Computed values

* Zr2MnIr2NiAl2 in P-4m2: hybrid DFT (HSE06) calculated band gap Eg 0.00 eV
* Ba3La3LuO9 in R3: hybrid DFT (HSE06) calculated band gap Eg 4.51 eV
* CdZn4S2Se3 in R3m, +2.4% biaxial strain in the (0001) plane, other dimensions held: hybrid DFT (HSE06) calculated band gap Eg 2.19 eV
* Ga6PAs5 in C2: QSGW calculated band gap Eg 1.86 eV
* NbRhPtPd in P4mm, on the lattice of CrRhPtPd: DFT (LDA) calculated band gap Eg 0.00 eV
* Pt2Fe5Pd3 in P2/m: hybrid DFT (HSE06) calculated band gap Eg 0.00 eV
* cubic calcium fluoride, +0.5% uniaxial strain along [111]: DD-r2SCANH calculated band gap Eg 12.69 eV [lab value: unstrained CaF2 (Fm-3m): band gap 12.6 eV]
* WSnS3Se in Pm: hybrid DFT (HSE06) calculated band gap Eg 0.00 eV